formula & space group & case & functional & result \\
\hline
monoclinic LaInGeS$_4$ & P2$_1$ & fluorine-on-sulfur substitution, Wyckoff site 2a, x = 0.01, y = 0.26, z = 0.78 & r²SCAN+rVV10 with HSE06 band edges & E(1+/1-) - E$_{VBM}$ 0.83 eV; E$_{CBM}$ - E(1+/1-) 1.34 eV \\
diamond cubic Si & Fd-3m & Se on Si's site next to Se on Si's site & DFT-r2SCAN & E(2+/1+) - E$_{VBM}$ 0.41 eV; E(1+/0) - E$_{VBM}$ 0.66 eV \\
SnS$_{1-x}$Te$_x$ (x = 0.375) & Pnma & random-alloy phase & r²SCAN+rVV10 & alloy formation energy relative to the end members 28.0 meV atom⁻¹; interaction parameter Ω 0.239 eV per shared site; volumetric mass density 5.57 g/cm3; departure of the cell volume from Vegard's law (positive if larger) 2.0 % \\
CaSc2TiO6 & R3 & N on O's site, site 9b at 0.02 0.33 0.12, in the growth that favours it most & r²SCAN with HSE06 band edges & defect formation energy with E$_F$ halfway between the VBM and CBM 1.76 eV \\
tetragonal ordered GaSb$_{0.75}$As$_{0.25}$ & I$\bar{4}$2m & cerium-on-gallium substitution & r²SCAN+rVV10 with HSE06 band edges & E(1+/0) - E$_{VBM}$ 0.13 eV; E$_{CBM}$ - E(1+/0) 0.75 eV \\
CdSe$_{1-x}$Te$_x$ (x = 0.25) & P6$_3$mc & random-alloy phase & r²SCAN+rVV10 & E$_f$ -0.67 eV atom⁻¹ \\
beta-strontium cyanamide(01$\bar{1}$2) surface & - & terminated by N over SrC, from the bulk band edges & DFT-r2SCAN & electron affinity 1.10 eV \\
monoclinic Zn$_4$O(AsO$_4$)$_2$ & P2$_1$/c & zinc vacancy, crystallographic site 4e, x/a = 0.29, y/b = 0.74, z/c = 0.96 & r²SCAN with HSE06 band edges & E(1-/2-) - E$_{VBM}$ 1.65 eV; E$_{CBM}$ - E(1-/2-) 2.15 eV \\